DFT results

compound; symmetry; system; theory; remark; result; expt.
cubic ScIr3C; Pm-3m; -; r2SCAN; -; net magnetization 0.00 μB per atom; -
(10-1) triclinic PtSi51 surface; P1; -; r2SCAN; -; surface energy 1.57 J m⁻²; -
glaserite-type K3ScV2O8; -; -; derived from our DFT code (HSE06), and from the study of self-trapping (r2SCAN, with the carrier's self-interaction removed); -; theoretical band gap Eg less the depth of the STH state 3.15 eV; -
trigonal Zn2ScO2N; P-3m1; -; r2SCAN with spin-orbit coupling; -; "r2SCAN spin splitting at the valence band maximum 0.000 meV; r2SCAN-calculated Rashba SOC parameter α of the VB edge 0.00 eV Å; r2SCAN spin splitting at the conduction band minimum 0.000 meV; αR (CBM, r2SCAN) 0.00 eV Å; valley splitting at the valence band maximum (r2SCAN) 0.000 meV"; -
(100) tetragonal BeCrO4 surface; I-4; -; band alignment in G0W0 (on r2SCAN's bands); -; "G0W0 ionization potential 10.27 eV; E_vac − E_CBM (G0W0, most stable face) 5.22 eV"; -
Y3Si5/Si (La first, doping 2.5 × 10²⁰ cm⁻³); -; -; PBEsol; -; "work of separation (WoS) 2.96 J m⁻²; depth of EF in the slab's own bands 0.00 eV"; -
cubic Ba2BiNiO6; Fm-3m; -; r2SCAN; -; formation energy from the elements -1.87 eV per atom; -
orthorhombic Li5AlO4; Ccc2; -; r2SCAN; -; "calculated density 2.27 g/cm^3; formation energy ΔEcp relative to the most competing phases 39 meV atom⁻¹; cohesive energy per atom 4.63 eV per atom"; Li5AlO4 (phase not stated): density 2.22 g/cm³
(010) orthorhombic CeSi surface; Cmcm; -; PBE; -; E_vac − EF 2.31 eV; -
(103) tetragonal KCu2S2 surface; I4/mmm; -; PBE; -; surface energy 0.24 J m⁻²; -
KPt2; P6/mmm; (0001) surface, another cut; PBE; -; surface energy 0.64 J m⁻²; -
YPt2Si2; C2/m; -; PBEsol; -; formation energy from the elements -1.10 eV per atom; -
Si: silicon with 1 B added and 2 Si removed, structure 6e43d7; -; -; our DFT code (PBEsol); -; energy relative to the initial configuration -2.78 eV; -
cubic CsSrCl3; Pm-3m; -; r2SCAN+rVV10; -; theoretical smallest valence-to-conduction band separation at the same k-point 5.89 eV; -
tetragonal Ni2Cu5Zn4; I4/mmm; -; r2SCAN; -; cell volume per atom 11.9 Å³/atom; -
rhombohedral KAuF6; R-3; -; r2SCAN; -; "EST (hole) 0.59 eV; self-trapped hole level depth 1.53 eV"; -
ClV⁺ in strained 3C-SiC (side: Sn, back: Ge, ε = (−0.8, +2, 0)%); -; -; our DFT code (PBE, 216 sites); -; "axial zero-field splitting 943.1 MHz; E (ZFS) 12.1 MHz; ¹³C isotropic hyperfine constant a at the C1 site 84.6 MHz; carbon-13 dipolar hyperfine constant b at the C1 site 20.0 MHz"; -
orthorhombic Ba2YAlPo5; Cmc21; point defect H_i; the study of a defect (r2SCAN, against HSE06's band edges); -; defect formation energy at mid-gap under the most favorable growth conditions 1.54 eV; -
tetragonal GdAlSi; I41md; -; r2SCAN; -; net magnetization 0.00 μB per atom; -
(211) CsCl-type IrAl surface; -; -; PBE; -; surface energy 2.12 J m⁻²; -
cation-first GaInAs2/Ga3InAs4 heterojunction with Si–Si pairs at −1% substrate strain; -; -; VASP (LAK); positive if it keeps its carrier in the second material; "VBM offset 0.377 eV; ΔEc -0.563 eV"; -
(331) cubic IrGa2 surface; Fm-3m; -; r2SCAN; -; surface energy 1.19 J m⁻²; -
Ga20In16N36 layer (250 nm, 1×10^17 cm^-3 doping) with Ba–O defect pairs; -; -; VASP (HSE06 on PBE+U geometries); -; "Et − Ev 0.6584 eV; log10 SRH carrier lifetime -8.40 s; open-circuit voltage (VOC) 1.29 V"; -
(111) cubic Laves phase LaIr2 surface; -; -; r2SCAN; -; surface energy 1.75 J m⁻²; -
HfZr; Pmma; -; r2SCAN+rVV10; -; net magnetization 0.00 μB per atom; -
(111) cubic Pt2ZrSn surface; Fm-3m; -; r2SCAN; -; E_vac − EF 4.61 eV; -
monoclinic TlBiCl6; C2/m; -; vdW-DF3-opt2; -; formation energy ΔEcp relative to the most competing phases 20 meV atom⁻¹; -
monoclinic Ca4AsCl5; C2/m; -; r2SCAN+rVV10; -; formation energy from the elements -2.47 eV per atom; -
(010) orthorhombic LaRh surface; Cmcm; -; r2SCAN; -; surface energy 0.70 J m⁻²; -
tetragonal Rh7Ir2Au; P4/mmm; -; r2SCAN; -; cell volume per atom 14.2 Å³/atom; -
(01-12) rhombohedral LiBiF6 surface; R-3; -; r2SCAN+rVV10; -; "VBM depth below vacuum (semi-local functional) 11.08 eV; electron affinity (semilocal DFT) 7.40 eV"; -
rhombohedral KAgPtCl6; R3; -; r2SCAN+rVV10; -; cell volume per atom 25.3 Å³/atom; -